Computed values

a free-standing (100) film of 6 cation layers cut from antipolar orthorhombic (Pbca) HfO2, indexed on a 10.0 × 5.2 × 5.0 Å cell, with 1 × (O replaced by 2 Cl) on each face per 26 Å² cell
functional: HSE06 on r2SCAN+rVV10 geometries
remark: not checked against measurements; the k-mesh can miss a band edge
EA (bulk band edge, mean of both faces): 3.73 eV

a free-standing (101) film of 5 cation layers cut from tetragonal (P42/nmc) ZrO2, indexed on a 3.6 × 3.6 × 5.2 Å cell, with 1 HCl taken up on each face per 45 Å² cell
functional: one-shot HSE06 on r2SCAN+rVV10 orbitals and geometries
remark: not checked against measurements; sensitive to the arrangement of H; the k-mesh can miss a band edge
EA (bulk band edge, mean of both faces): 3.06 eV

unsupported (001) nanosheet comprising 6 cationic layers of t-Hf<sub>0.5</sub>Zr<sub>0.5</sub>O<sub>2</sub> (P42/nmc), indices in the a, b, c = 3.6, 3.6, 5.2 Å setting, Hf/Zr alternating plane by plane, after adsorption of 2 HF per side per 26 Å² cell
functional: HSE06 on r2SCAN+rVV10 geometries
remark: not checked against measurements; it may have no barrier to the lower form; sensitive to the arrangement of H; only metastable; the k-mesh can miss a band edge
EA (bulk band edge, mean of both faces): 2.86 eV

free-standing slab model of the anatase (I41/amd) TiO<sub>2</sub> (101) surface containing 4 cation layers, 2 by 1 cell, each surface having taken up 2 NH<sub>3</sub> for every 39 Å²
functional: one-shot HSE06 on r2SCAN+rVV10 orbitals and geometries
remark: not checked against measurements; sensitive to the arrangement of H; one-shot gaps come out too wide in this compound; the k-mesh can miss a band edge
average electron affinity (EA) of the top and bottom surfaces: 1.21 eV
computed energy band gap (counting any surface states): 4.17 eV